Computed values

We ran GGA-PBEsol on the CrB-type CaSi(001) surface (space group Cmcm) (film thickness 5.8 Å) and found that its D(E) averaged from about 0.2 eV below to about 0.2 eV above E_F is 1.089 states/eV per atom. We ran GGA-PBE on the ThCr2Si2-type BaPd2As2(100) surface (space group I4/mmm) (film thickness 4.5 Å) and found that its D(E) averaged from about 0.2 eV below to about 0.2 eV above E_F is 0.528 states/eV per atom.